r²SCAN+rVV10 run on OH on bare silicon(111), (2×2) with adatoms and rest atoms, molecularly adsorbed at 0.65 per nm² (remark: the gap nearly closes, so it's sensitive to the cell and method) finished: vacuum level shift on adsorption = -0.06 eV, magnitude of the adsorbate's Hirshfeld spin moment = 0.00 μB